First-principles data

formula  system  theory  remark  log10 of the reaction probability per collision from the gas (300 °C, if the layer doesn't block it)
the reaction N2H4* → 2 NH2* on Rh(211) precovered with 2.8 CH2CHCH2 per nm²  1.07 nm² cell  harmonic transition-state theory on optB88-vdW//rev-vdW-DF2  the same calculation in rev-vdW-DF2 missed its lab check on clean surfaces' barriers; any barrier to entering the layer is left out  0.0
the reaction Ir(acac)(CO)2* → Ir(CO)2* + acac* on Ir(211) precovered with 6.6 CH3 per nm²  1.82 nm² cell, acac: acetylacetonate  harmonic transition-state theory on RPBE//rev-vdW-DF2  may be too fast, as any rise to the separated fragments isn't counted  -28.4